amorphous In-Ga-Zn oxide (In:Ga:Zn = 2:1:2), Ga atom (bonded to 5 O at 1.88 to 2.02 Å), defect-free, quenched sample 6 | r²SCAN with semicore states (remark: such values missed their lab check; a learned potential made the glass) | quadrupole coupling C_Q of ⁷¹Ga: 30.4 MHz
an As vacancy near the interface of pseudomorphic In0.5Al0.5As on In0.5Ga0.5As(001), 5.1 Å into the In0.5Al0.5As from interface 1, at a site bonded to 2 Al + 2 In | hybrid DFT (HSE06) (remark: one site in one model; one charge is only metastable; this method missed its lab check; includes rebonding) | vertical level above valence band of In0.5Ga0.5As (charge 0 to -1): 1.16 eV | relaxation energy after the vertical transition (charge 0 to -1): 0.50 eV | vertical level above valence band of In0.5Ga0.5As (charge -1 to 0): 0.11 eV | relaxation energy after the vertical transition (charge -1 to 0): 0.55 eV | mass-weighted displacement ΔQ between the charge states (0/-1): 11.5 amu^½ Å
hydroxylated bixbyite In2O3(111) surface with 3.4 bridging OH groups per nm², surface O atom (bonded to 2 H and In; donating 2 H bonds to O; 0.7 Å above the adsorbate-free surface's top heavy atom) beside reacted hexafluoroacetylacetone (enol) (split into C5HF6O2 (on In) and H (on O)), adsorbed at an areal density of 0.56/nm² | r²SCAN on r²SCAN+rVV10 geometries (remark: other products may be lower) | Bader charge of O (ground state): -1.32 e | Bader charge of O (with the core hole, counting its charge): -0.87 e
atomic F adsorbed on Ru/Si-terminated CsCl-type RuSi(110) precovered with 14.4 Si per nm², slab cell with a surface area of 0.97 nm² | rev-vdW-DF2 (remark: this method missed its lab check on clean surfaces; the surface itself rearranges) | adsorption energy (negative if bound): -5.28 eV | change in adsorption energy from the clean surface (positive if weaker): -0.58 eV
Zn(C2H5)2 on the (110) surface of tungsten | detailed balance with unit sticking on rev-vdW-DF2 (remark: this method missed its lab check on binding energies; some starts fell apart, so it may be short-lived) | log10 of the desorption rate constant in s⁻¹ (200 °C): -1.8 | log10 of the desorption rate constant in s⁻¹ (300 °C): 1.5 | log10 of the desorption rate constant in s⁻¹ (400 °C): 3.7
NH2/NH-terminated β-Si3N4(0001) with 6.0 NH2 nm⁻² and 6.0 NH nm⁻², C atom (in a molecule with no bond to the surface; bonded to 3 H and C; one of 6 alike) of intact adsorbed 2,2,6,6-tetramethyl-3,5-heptanedione (enol), adsorbed at an areal density of 0.67/nm² | HSE06 ΔSCF on r²SCAN+rVV10 geometries (remark: not checked against measurements) | core-level C 1s binding-energy shift (relative to C bonded to 3 H and C in gaseous Hthd, a mean over 6 such atoms): -1.15 eV
cubic Al3InAs4 (#215), W atom occupying an In lattice site, alloy with ordered site occupancies | hybrid DFT (HSE06) (remark: spin-orbit coupling matters here, and is left out; less sure for a partly filled d or f shell) | transition level above valence band (+1/0): 1.25 eV | transition level below conduction band (+1/0): 0.91 eV | transition level above valence band (0/-1): 1.74 eV | transition level below conduction band (0/-1): 0.42 eV
SiO2 on Si0.75Ge0.25(001) strained to the silicon lattice, Si dangling bond (backed by two Si and one Ge, a model of the Pb1 centre) near the interface, 1.0 Å into the Si0.75Ge0.25 from interface 1, total charge 0, reaction: Si-H → H in one of that atom's back bonds | r²SCAN + harmonic transition-state theory (remark: one path at one site in one model; only H's modes are counted, with one too many at the saddle; no tunnelling; the same calculation in HSE06 missed its lab check) | kinetic isotope effect on the forward rate, hydrogen over deuterium (at 125 °C): 1.2 | kinetic isotope effect on the forward rate, hydrogen over deuterium (at 400 °C): 1.1
N replacing Si near the interface of HfO2 on Si(001), 2.1 Å into the silicon from its upper (001) interface with HfO2 (interface 1) | HISS (remark: one site in one model; shallow levels aren't counted; includes a wider rearrangement of the stack; its depth differs with its charge) | stable charge with the Fermi level at the VBM of Si: 1 e | stable charge with the Fermi level at the CBM of Si: -1 e
A-La2O3, vanadium atom occupying a La lattice site, spin-polarized, total moment 3 μB at charge state -1 and 4 μB at charge state -2, not the lowest-energy structure but a metastable one at charge state -1 | HISS (remark: it has rearranged away from the named sites; a real capture probably passes through an excited state; such barriers missed their lab check, and real ones can be far lower) | classical capture barrier from the configuration-coordinate curves (electron capture at charge -1): 0.11 eV | Marcus capture barrier (electron capture at charge -1): 0.11 eV
(Ba, W) co-doped monoclinic Hf0.5Zr0.5O2 (P21/c) with 6.25% Ba and 6.25% W on the cation sites, zero stress, one Hf14Zr14Ba2W2O64 special quasirandom structure (SQS) | DFT (r2SCAN) (remark: not checked against measurements) | mean optical permittivity: 4.72
aqueous cleavage of the Si-O bond of Si(CH=CH2)(CH3)2-OSiH3 (a cluster model of a silylated oxide or low-k film) by H3PO4, with 3 extra water molecules treated explicitly, 1 mol L⁻¹ etchant, direct pathway involving no adduct | ωB97M-V/SMD//B3LYP-D4 (remark: this method missed its lab check) | Gibbs energy barrier at 25 °C (largest rise from the reactants or any minimum reached first): 96.6 kJ/mol | log10 of the Eyring rate per bond in s⁻¹ (25 °C, 1 mol/L of etchant): -4.1 | log10 of the second-order Eyring rate constant per bond in L mol⁻¹ s⁻¹ (25 °C, dilute limit): -4.1
P42/nmc-phase ZrO2 whose cation sites are 12.5% Sc and whose O sites are 3.12% vacant, the vacancies compensating the dopant, εxx = εyy = -2% referred to the polar phase's (111) plane, this phase's own lowest-energy orientation, one SQS realization, Zr28Sc4O62 | DFT (r2SCAN) (remark: not checked against measurements) | mean optical permittivity: 4.95
polar orthorhombic (Pca21) Hf0.5Zr0.5O2 with La on 12.5% of the cation sites and Mo on 6.25% of the cation sites, stress-free, one quasi-random Hf13Zr13La4Mo2O64 cell, uniform polarization reversal through the tetragonal structure | DFT-PBEsol (remark: the same calculation in r2SCAN+rVV10 missed its lab check; probably an upper bound; real films switch at far lower fields) | intrinsic coercive field from the path's steepest slope (forward): 5.4 MV/cm | intrinsic coercive field from the path's steepest slope (backward): 4.4 MV/cm
a-HfO2 functionalized with OH at 6.7 groups/nm², Cl atom (in Cl3Ge; bonded to Ge; one of 3 alike) of reacted GeCl4 (split into Cl3Ge (on O) and Cl (on Hf)), adsorbed at an areal density of 0.84/nm² | HSE06 ΔSCF on r²SCAN+rVV10 geometries (remark: its lab check passed, but had no case like this; one small patch, and a learned potential made the glass; other products may be lower) | core-level Cl 2p3/2 binding energy (from the vacuum level of the adsorbate-free surface, calibrated to one measured line): 204.74 eV
gaseous In(vinyl)3, name: trivinylindium | G0W0@ωB97X-D3(BJ)//ωB97X-D3(BJ) (remark: not checked against measurements) | binding energy of occupied level 8 (counted from the highest, with levels of like energy grouped): 15.6 eV | binding energy of occupied level 9 (counted from the highest, with levels of like energy grouped): 18.5 eV | binding energy of occupied level 10 (counted from the highest, with levels of like energy grouped): 18.6 eV | binding energy of occupied level 11 (counted from the highest, with levels of like energy grouped): 23.4 eV | binding energy of occupied level 12 (counted from the highest, with levels of like energy grouped): 23.9 eV | binding energy of occupied level 13 (counted from the highest, with levels of like energy grouped): 24.2 eV
corundum (Al2O3), Pb atom occupying an Al lattice site, charge 0, spin 1/2, about C3 symmetry, nucleus: Pb with 6 O at 2.10 to 2.33 Å, part of the defect and with the most spin | hybrid DFT (HSE06) (remark: the isotropic part lacks core polarization) | principal ²⁰⁷Pb hyperfine value (smallest in size): 42409 MHz | principal ²⁰⁷Pb hyperfine value (middle in size): 42409 MHz | principal ²⁰⁷Pb hyperfine value (largest in size): 42539 MHz
N substituting for O, with H added, near the a-Al2O3/a-InGaZnO4 interface, 6.5 Å from interface 1 on the amorphous InGaZnO4 side | DFT (r2SCAN) (remark: one site in one model; a metastable level in HSE06; the glass itself may hold the carrier; the passivant doesn't stay bonded at the defect; the same calculation in HSE06 missed its lab check) | transition level above valence band of amorphous InGaZnO4 (+1/0): 0.25 eV
amorphous SiO2 with a surface concentration of 1.4 free –OH sites/nm², etch step (*O)3Si(OH) + HF(g) → (*O)3SiF + H2O(g) (HF replacing OH), Si site with initial Si-O bond lengths of 1.62, 1.64, 1.64 and 1.66 Å, cleavage of the 1.62 Å bond, 1.45 nm² surface cell | r²SCAN+rVV10 (remark: not checked against measurements; one patch of a glass that a learned potential made; one site of one small amorphous model; the surface is metastable, as it has a lower form) | adsorption energy before reaction (negative if bound): -0.65 eV
TiN/o-ZrO2/TiN stack in short circuit ((001)-oriented Pca2_1 film, Ti-terminated (111) electrodes), 8 cation planes thick, rock-salt TiN strained to fit the film, abrupt single-domain model, polarization counted from cubic fluorite, polarized from bottom to top, with one O moved from the film's outermost layer into the electrode at the top interface, one per 80 Å², neutral cell | RPBE on r²SCAN+rVV10 geometries (remark: the same calculation in r2SCAN+rVV10 missed its lab check; an electrode reconstructed; the defect may be spread over several sites) | energy to move that O into the electrode: -0.46 eV
monoclinic As2Se3 (#12), Ta interstitial | DD-RSH-CAM (remark: a lower state may be missing; the guest may have taken a host atom's site; a charge may not be stable; a further charge may be stable; this method missed its lab check) | highest stable charge: 5 e
MgO, Pd atom occupying a Mg lattice site, q = +2, n_def = 1 × 10²⁰ cm⁻³, no scattering by free carriers | r²SCAN + T-matrix and Boltzmann transport (remark: this method missed its lab check on dopants that give free carriers; the defect's scattering is probably a little low) | lattice thermal conductivity at 300 K (with only the defect's force-constant change): 47.8 W/(m K)
4H-SiC(0001) surface with every top-layer Si capped by one H, after 12.2 H per nm² are exchanged for Cl, removal of one surface atom as CCl4(g), 0.98 nm² slab cell | RPBE//r²SCAN+rVV10 (remark: not checked against measurements; a rebuilt layer, which a real surface needn't reach; an upper bound; on the hexagonally stacked one of this polytype's two terraces) | removal energy (at the easiest site found, with any ligands taken from the surface): 7.55 eV
sinoite (Si2N2O), complex of a C atom occupying a N lattice site and a N-on-O antisite defect, charge +2, C1 symmetry, local vibrational mode: the highest of 2, mainly a stretch of N-C | DFT (r2SCAN) (remark: its lab check passed, but had no case like this) | harmonic wavenumber: 1424 cm-1 | harmonic wavenumber (¹⁵N in place of ¹⁴N at the defect's N): 1405 cm-1 | harmonic wavenumber (¹³C in place of ¹²C at the defect's C): 1394 cm-1 | harmonic wavenumber (³⁰Si in place of ²⁸Si at a Si 1.77 Å from the defect's N): 1423 cm-1